1. orthorhombic Fe3B in Pnma, interstitial Ni: r2SCAN meta-GGA change in total magnetization of the cell upon insertion of one Ni atom 1.46 Bohr magnetons